DFT results

formula, space group, case, theory, remark, result, lab value
monoclinic AsF4K, C2, -0.75% biaxial strain in the (001) plane, GGA-PBEsol, -, lowest zone-center optical phonon frequency (negative if imaginary) 76.24 cm^-1; direction-averaged optical dielectric constant 2.240; zero-frequency electronic refractive index (directional average) 1.496, -
MgBeZn4Te6, P3m1, -, GGA-PBEsol, -, formation energy per atom -0.43 eV/atom, -
tetragonal MgMo2Rh3 intermetallic, P4/mmm, -, GGA-PBEsol, -, theoretical bandgap energy 0.00 eV, -
tetragonal MgY2Ag intermetallic, P4/mmm, -, DFT-LDA, -, volume per atom 23.5 Å^3/atom, -
perovskite magnesium metagermanate, -, -, GGA-PBEsol, -, lowest zone-center optical phonon frequency (negative if imaginary) -59.12 cm^-1; direction-averaged optical dielectric constant 4.101; zero-frequency electronic refractive index (directional average) 2.025, "MgGeO3 (phase not stated): refractive index = 1.741 (at 589 nm, least principal value)"
orthorhombic V5Al intermetallic, Cmmm, at 15 GPa, r²SCAN, -, volume per atom 12.6 Å^3/atom, -
PbTiF6, Fm-3m, on the lattice of CaTiF6, HSE, -, average nearest-neighbour interatomic distance 1.885 Å; average Pb-site bond length (6 nearest neighbors) 2.302 Å, -
NbMoCN, P-6m2, -, r²SCAN, -, phonon-limited in-plane resistivity ρab at room temperature 58.93 μΩ·cm; phonon-limited resistivity along the c axis at room temperature 133.6 μΩ·cm; λep 0.639; electron mean free path (EMFP) at room temperature 2.964 nm, -
tetragonal Zr8Fe3Ge (zirconium iron germanide), P422, -, r2SCAN+rVV10, -, formation energy per atom -0.19 eV/atom, -
cubic Fr2KYCl6 (francium potassium yttrium chloride), Fm-3m, -, GGA-PBEsol, -, volume per atom 34.3 Å^3/atom, -
monoclinic In4PSb3, Cm, -, BEEF-vdW, -, Debye temperature derived from elastic moduli 196.7 K, -
monoclinic As2Ba3In2P2, C2, -, r²SCAN, -, total (electronic + ionic) dielectric constant 19.5, -
Pt3Al, Pm-3m, -, EAM (force field), -, lowest zone-center optical phonon frequency (negative if imaginary) 93.15 cm^-1, -
Pt2NiRu5, I4/mmm, -, GGA-PBEsol, -, formation energy per atom 0.12 eV/atom, -
orthorhombic Li3RhO4 (lithium rhodium oxide), Cmmm, -, AM05+SOC, not the ground state, mean density of states in a window of roughly ±0.2 eV centred on EF 0.252 states/eV per atom; max. atomic spin moment ms 0.894 μ_B; highest atom-resolved orbital moment mL in absolute value 0.021 μ_B, -
tetragonal Ti2MoAl5 intermetallic, I4/mmm, -, GGA-PBEsol, -, stiffness matrix element C33 173.7 GPa; stiffness matrix element C44 113.0 GPa; νH 0.304, -
trigonal CaScLi2Ga2 intermetallic, P-3m1, -, DFT-LDA, -, mean density of states in a window of roughly ±0.2 eV centred on EF 0.627 states/eV per atom, -
orthorhombic Ba3PdAs4 (barium palladium arsenide), Immm, -, HSE, -, formation energy per atom -1.06 eV/atom, -
Li2Ag2TiS4, I-42m, -, rev-vdW-DF2, doubtful, CBM effective mass 0.72 m₀, -
trigonal Hf2SeTe5Zr, P3m1, at 4 GPa, HSE06+D3(BJ), -, theoretical bandgap energy 0.00 eV, -
tetragonal TiCuAl2 intermetallic, P4/mmm, -, GGA-PBEsol, without LO-TO splitting, highest Γ-point phonon frequency 381 cm^-1, -
tetragonal Mg2Zr2Al intermetallic, I4/mmm, -, MACE-MPA-0 (machine-learned potential), -, stiffness matrix element C44 59.46 GPa; νH 0.261; polycrystalline longitudinal elastic wave velocity vl 5.336 km s⁻¹; polycrystalline shear wave velocity 3.035 km s⁻¹; Debye temperature derived from elastic moduli 364.7 K, -
orthorhombic Cd3S2Se, Immm, at 1.5 GPa, DFT-LDA, -, mean density of states in a window of roughly ±0.2 eV centred on EF 0.197 states/eV per atom, -
tetragonal Hf2NbSn intermetallic, P4/mmm, -, rVV10, -, volume per atom 21.4 Å^3/atom, -
monoclinic ClN3Sr, P2_1/m, -, B3LYP+SOC, -, theoretical bandgap energy 5.98 eV, -
Co2Ni3Ag, P4/mmm, "+1.5% biaxial strain in the (001) plane, other dimensions held", PBEsol+DMFT, -, theoretical bandgap energy 0.00 eV, -
tetragonal SrSnO3, I4/mcm, -, GGA-PBEsol, -, formation energy per atom -2.31 eV/atom, -
K3InP2, Ibam, -, HSE, -, theoretical bandgap energy 1.54 eV, -
monoclinic BrClH4MgO2, Cm, -, SOGGA11-X, -, theoretical bandgap energy 7.23 eV, -
tetragonal AgCsH2I4, I422, -, HSE, doubtful, hole conductivity effective mass (directional harmonic mean) 0.658 m₀, -
tetragonal Ca5S4Se, I4/mmm, -, GGA-PBEsol, -, Hill shear modulus 40.16 GPa; E_VRH 98.28 GPa; stiffness matrix element C11 109.9 GPa; stiffness matrix element C12 45.61 GPa; stiffness matrix element C13 22.01 GPa, -
rhombohedral AsI6InRb2, R3, at 1 GPa, mBEEF, -, theoretical bandgap energy 0.00 eV, -